First-principles data

According to MACE-MPA-0 (machine-learned potential), orthorhombic ordered LaPd2Zn0.5Hg1.5 (space group C222) has a cell volume per atom of 22.2 Å^3/atom. At the DFT (r2SCAN) level, the (110) facet of tetragonal Sc4FeZn3 (space group P4/mmm) (9.1 Å film) (remark: doubtful) shows a work function of 3.69 eV. At the hybrid DFT (HSE06) level, the (100) facet of orthorhombic Ba2Cu3O5 (space group Cmmm) (4.0 Å film) (remark: doubtful: it includes the strain energy of another functional's geometry) shows a γ_surf of 0.65 J/m2. At the DFT (PBEsol) level, a (001)-oriented slab of Sc4TiSb5 (about 14 Å thick ({100} on the underlying cubic axes), with La for the outermost Sc) shows a work function of 4.44 eV.